Calculated properties

crystal & symmetry & functional & calculated band gap [eV] \\
\hline
Mn6Zn2CN & P4/mmm & DFT-HSE06 & 0.00 \\